monoclinic Ba12FeSi3S20 (#6), (010) surface plane, 2 Ba termination above 2 S, from the bulk band edges by r2SCAN+rVV10 => electron affinity 2.90 eV